First-principles data

According to HSE06 on r2SCAN geometries, an O atom (neighbours Ga at 1.91 Å (which has 4 O), In at 2.14 Å (5 O), Zn at 2.20 Å (3 O), In at 2.21 Å (4 O); 2.54 Å from the defect) at an O vacancy holding one H (charge +1; as H on metal; the missing O was bonded to 1 In, 1 Ga and 2 Zn; nearest metals Zn at 1.7 Å, Zn at 1.9 Å, Ga at 2.2 Å, In at 2.5 Å and Zn at 3.1 Å) in low-density amorphous InGaZnO₄ (4.75 g/cm³) (remark: such values missed their lab check; a learned potential made the glass) has a quadrupole coupling C_Q of ¹⁷O of 2.28 MHz and a field-gradient asymmetry η of 0.57.